Computed values

compound; system; theory; remark; C_Q (e²qQ/h) of ¹⁷O [MHz]
amorphous 2:1:2 indium-gallium-zinc oxide; "O atom (bonded to 1 In and 2 Ga; 3.67 Å from the defect) at interstitial H (charge +1; as a hydroxyl; nearest metals In at 2.5 Å, Ga at 2.7 Å, In at 2.7 Å, In at 2.9 Å and Ga at 2.9 Å)"; LAK on r2SCAN geometries; "such values missed their lab check; a learned potential made the glass"; 4.08